{"compound": "the gas-phase protolysis Ti(CH3)Cl3 + N2H4 → Ti(NH2NH)Cl3 + CH4", "method": "ωB97M-V//ωB97X-D3(BJ)", "remark": "this method missed its lab check on activation energies", "activation enthalpy at 298 K (from separated reactants, singlet path) [kJ/mol]": 29.0}
{"compound": "amorphous InGaO_x (In/Ga = 1/2)", "system": "In atom (with a share of the trapped electrons; neighbours O at 2.12, 2.14, 2.20 and 2.27 Å; nearest metal In at 2.78 Å; 6.19 Å from the defect) at interstitial H (charge -1; as a hydroxyl; nearest metals Ga at 2.3 Å, Ga at 2.5 Å, Ga at 2.5 Å, Ga at 2.6 Å and In at 3.0 Å)", "method": "r²SCAN", "remark": "a learned potential made the glass; metals trap two of the electrons, and in HSE06 such forms are almost never as stable as charge +1; includes a lasting rearrangement of the glass", "gain of s electrons in the atom's sphere (relative to the same atom without the defect)": 0.14}
{"compound": "R3m InGaZnO₄ with 11.1% of the Zn atoms replaced by La (1.4×10²¹ cm⁻³)", "system": "crystal with Ga and Zn in separate layers, periodic array of neutral dopants, at the undoped r2SCAN lattice, no spin-orbit coupling", "method": "r²SCAN", "remark": "the same calculation in HSE06 missed its lab check", "Fermi level above the valence band edge [eV]": 3.264, "rise of the absorption edge [eV]": 1.527, "optical effective mass of the electrons [m_e]": 0.472, "unscreened plasma energy [eV]": 2.00}
{"compound": "amorphous InZnO_x (In/Zn = 1/1)", "system": "O atom (bonded to 3 In and 1 Zn; 2.45 Å from the defect) at interstitial H (charge -1; as H on metal; nearest metals Zn at 1.6 Å, Zn at 1.7 Å, In at 3.3 Å, Zn at 3.5 Å and In at 3.6 Å)", "method": "r²SCAN", "remark": "not checked against measurements; a learned potential made the glass; usually not the lowest form at this charge; without the cell's charged background, about 0.2 eV higher per unit of positive charge; with the core hole its sign may differ", "initial-state O 1s binding-energy shift (relative to its element's mean in the defect-free film) [eV]": -0.23, "initial-state O 1s binding-energy shift (relative to the same atom without the defect) [eV]": -0.14}
{"compound": "tetragonal perovskite lead(II) titanate", "system": "Re atom occupying a Pb lattice site (RePb), in the growth that favours it most, with chemical potentials relative to the elements of 0 eV for Re and -0.23 eV for Pb", "method": "r2SCAN with HSE06 band edges", "remark": "not checked against measurements", "formation energy with Fermi level at valence band top (charge -2) [eV]": 8.03, "formation energy with Fermi level at valence band top (charge -3) [eV]": 10.54}
{"compound": "NiCp2 adsorbed on bare RuAl(110)", "system": "coverage 1.00 per nm², intact", "method": "r2SCAN+rVV10", "remark": "partly dissociated, with a bond stretched by over 18%", "net Bader charge on the adsorbate [e]": -1.60}
{"compound": "amorphous Hf2Si2O5N2", "system": "reaction Si-O + NH3 → Si-NH2 + H-O of one molecule with one Si-O bond, at one 1.59 Å bond picked for a low transition state, with the attacked Si bonded to 3 O and 1 N, and the leaving O to 1 Si and 1 Hf at an angle of 132° to the bond", "method": "transition-state theory on r2SCAN+rVV10", "remark": "not checked against measurements; a learned potential made the glass; other bonds change too; may be several orders of magnitude too high; the search is unsure in glasses with a metal; the highest of 3 saddles; rough, as the saddle's unstable mode wasn't resolved; no tunnelling or back reaction", "log10 of the rate per bond in s⁻¹ (in equilibrium with the gas at 1 bar, 25 °C)": -19.3}
{"compound": "Hf₀.₅Zr₀.₅O₂ in the polar orthorhombic phase (space group Pca2_1, No. 29) with uncompensated V_O on 3.12% of O sites", "system": "(111) film at 0% biaxial strain, one quasi-random Hf16Zr16O62 cell, uniform polarization reversal with oxygen crossing the cation planes, through Pbcm", "method": "GGA-PBEsol", "remark": "the same calculation in r2SCAN+rVV10 missed its lab check; real films switch at far lower fields", "intrinsic coercive field from the path's steepest slope (forward) [MV/cm]": 15.0, "intrinsic coercive field from the path's steepest slope (backward) [MV/cm]": 15.2}
{"compound": "supported Mn_2 cluster on NH₂- and NH-covered β-Si₃N₄(101̄0) (4.5 and 4.5 per nm², respectively)", "system": "unreacted with the surface", "method": "r2SCAN+rVV10", "remark": "this method missed its lab check; may include a change of the surface itself", "energy of the heaped or upright form less the flat-lying form [eV]": 0.14}
{"compound": "amorphous multicomponent oxide with In, Ga and Zn cations in a mole ratio of 1:1:4", "system": "Zn atom (bonded to 4 O at 1.97 to 2.09 Å), defect-free, quenched sample 6", "method": "r2SCAN with semicore states", "remark": "such values missed their lab check; a learned potential made the glass", "quadrupole coupling C_Q of ⁶⁷Zn [MHz]": 15.8}
{"compound": "fluorosilicate glass (SiOF) with 7 atomic percent fluorine (model composition Si₃₆F₈O₆₈)", "system": "reaction Si-F + H2S → Si-SH + HF of one molecule with one Si-F bond, at one 1.58 Å bond picked as typical, with the attacked Si bonded to F at 1.58, O at 1.60, O at 1.62 and O at 1.62 Å, and the leaving F to 1 Si", "method": "r2SCAN+rVV10", "remark": "this method missed its lab check on reaction energies; the glass is a bond-switching model", "free energy of reaction (each gas at 1 bar, with the by-product removed to the gas, 25 °C) [eV]": 1.17, "free energy of reaction (each gas at 1 bar, with the by-product removed to the gas, 400 °C) [eV]": 1.21, "free energy of reaction (each gas at 1 bar, with the by-product removed to the gas, 900 °C) [eV]": 1.25}
{"compound": "splitting of the Si–O linkage of Si(NH₂)₂(OH)-OSiH₃ (a molecular model of silicon oxynitride) by H₃PO₄ acting with the H₃O⁺ cation in aqueous media", "system": "3 further explicit waters, etchant at 1 mol/L, its parts already together, an alternative to the lowest path found, associative path", "method": "ωB97M-V/C-PCM//B3LYP-D4", "remark": "this method missed its lab check; rough, as a constrained structure stands in for a saddle", "Gibbs energy barrier at 25 °C (largest rise from the reactants or any minimum reached first) [kJ/mol]": 52.8}
{"compound": "bare (100) face of Si₀.₅Ge₀.₅ reconstructed into a p(2×2) pattern of tilted dimers", "system": "one impact of a neutral 50 eV Ar atom, incident at 30° from the normal, on a line that passes 1.60 Å from Ge 1.5 Å below the top and 0.75 Å from Ge 2.9 Å below the top, slab at 0 K, depths below the host's highest atom, negative above it", "method": "r2SCAN molecular dynamics", "remark": "one trajectory, not a mean", "gain in potential energy (at 26.8 fs) [eV]": 15.89, "gain in potential energy (at 31.3 fs) [eV]": 26.15, "gain in potential energy (at 49 fs) [eV]": 8.94, "gain in potential energy (at 72 fs) [eV]": 14.29, "gain in potential energy (at 103.2 fs) [eV]": 19.21, "gain in potential energy (at 125.8 fs) [eV]": 17.42}
{"compound": "amorphous GaZnO_x (Ga/Zn = 1/1)", "system": "Ga atom (bonded to 5 O at 1.89 to 2.10 Å), defect-free, quenched sample 4", "method": "r2SCAN with semicore states", "remark": "such values missed their lab check; a learned potential made the glass", "quadrupole coupling C_Q of ⁷¹Ga [MHz]": -22.1}
{"compound": "polar orthorhombic (Pca21) Hf0.5Zr0.5O2 with Ga on 12.5% of the cation sites and compensating vacancies on 3.12% of the O sites", "system": "clamped to the polar phase's (001) plane at +2% biaxial strain, in its own lowest orientation, one quasi-random Hf14Zr14Ga4O62 cell", "method": "HSE06 on r2SCAN+rVV10 geometries", "remark": "not checked against measurements; the polar phase is strongly distorted", "highest filled level relative to the polar Pca21 film's (aligned at the anions) [eV]": -0.05, "lowest empty level relative to the polar Pca21 film's (aligned at the anions) [eV]": -0.01}
{"compound": "GaP (gallium monophosphide)", "system": "gallium–phosphorus divacancy (VGa–VP), charge -2, atom: P with 3 Ga at 2.31 to 2.32 Å, 2.1 Å from the defect", "method": "r2SCAN ΔSCF", "remark": "such values missed their lab check, which had only other elements; one k-point can split like atoms by about 0.3 eV", "core-level P 2p binding-energy shift (relative to the perfect crystal) [eV]": -1.45, "initial-state part of the P 2p shift (relative to the perfect crystal) [eV]": -1.45, "final-state (screening) part of the P 2p shift (relative to the perfect crystal) [eV]": 0.00}
{"compound": "AlN, layered hexagonal, buckling suppressed by constraint, cation-site dopants Mg (6.25%) and Mo (2.08%)", "system": "stress-free, one quasi-random Al44Mg3MoN48 cell", "method": "r2SCAN+rVV10", "remark": "not checked against measurements", "lattice constant a [Å]": 3.309, "lattice constant c [Å]": 4.160}
{"compound": "amorphous In-Zn oxide (In:Zn = 1:2)", "system": "O atom (bonded to 1 In and 3 Zn; 3.10 Å from the defect) at an O vacancy holding one H (charge -1; as H on metal; the missing O was bonded to 2 In and 2 Zn; nearest metals Zn at 1.9 Å, In at 2.1 Å, Zn at 2.4 Å, In at 2.5 Å and Zn at 2.9 Å)", "method": "HSE06 on r2SCAN geometries", "remark": "such values missed their lab check; a learned potential made the glass; it may ionize in a larger cell; metals trap two of the electrons, and in HSE06 such forms are almost never as stable as charge +1; includes a lasting rearrangement of the glass", "quadrupole coupling C_Q of ¹⁷O [MHz]": 3.49}
{"compound": "ZrSiO4", "space_group": "I41/amd", "system": "Cu on Zr's site, in the growth that favours it most, with chemical potentials relative to the elements of -0.47 eV for Cu and -9.29 eV for Zr", "method": "r2SCAN with HSE06 band edges", "remark": "an unsure finite-size correction; not checked against measurements", "formation energy with Fermi level at valence band top (charge -3) [eV]": 13.05}
{"compound": "diamond cubic Si", "space_group": "Fd-3m", "system": "Pt on Si's site next to Se on Si's site, net spin 0 μB at charge +2 and 1 μB at charge +1", "method": "HSE06 + one-dimensional multiphonon theory", "remark": "such values missed their lab check badly, and real capture can be far faster", "direct multiphonon capture cross-section at 300 K (hole capture at charge +1) [cm²]": 1.4e-16, "direct multiphonon capture cross-section at 150 K (hole capture at charge +1) [cm²]": 2.4e-17, "direct multiphonon capture cross-section at 450 K (hole capture at charge +1) [cm²]": 2.8e-16, "direct multiphonon capture coefficient at 300 K (hole capture at charge +1) [cm³/s]": 2.1e-09, "activation energy of the capture cross-section near 300 K (hole capture at charge +1) [eV]": 0.05}
{"compound": "TiSi", "space_group": "Pnma", "system": "Nb on Ti's site, rich limits set by the pure elements or spontaneous vacancies, ignoring other compounds", "method": "PBEsol on r2SCAN geometries", "remark": "not checked against measurements", "solution energy (Ti-rich, Nb from bulk Nb) [eV]": 0.29, "solution energy (Si-rich, Nb from bulk Nb) [eV]": -1.42}
{"compound": "Pca2_1 ZrO₂ (011) slab in vacuum (6 cation layers)", "system": "polar axis c, with 1 × (OH⁻ added on the positive face and H⁺ added on the negative face) per 38 Å² cell", "method": "HSE06 on r2SCAN+rVV10 geometries", "remark": "not checked against measurements; the bare film is only metastable; sensitive to the arrangement of H", "change in ionisation energy from the bare film (from the bulk band edge, mean of both faces) [eV]": 0.25}
{"compound": "Ti₂CN", "space_group": "I4₁/amd, No. 141", "system": "diffusion of Ti-site Hf via Ti vacancies, an ordered alloy", "method": "PBEsol on r2SCAN geometries", "remark": "not checked against measurements; activation energies built on it missed their lab check", "migration barrier (along [100]) [eV]": 4.79, "upper bound on the migration barrier (in all three dimensions) [eV]": 5.34, "top of the highest hop in which the guest moves (above the lowest guest-vacancy pair) [eV]": 4.50}
{"compound": "Ni₃Si (trinickel silicide)", "space_group": "Pm3̄m, No. 221", "system": "Sc diffusion by exchange with a vacancy, starting from Sc on Ni's site and a vacancy of Ni, whose lowest pair has Sc moved to Si's site", "method": "r²SCAN", "remark": "not checked against measurements; the host rearranges differently round the pair and the lone vacancy", "solute-vacancy binding energy (positive if they attract) [eV]": 0.66}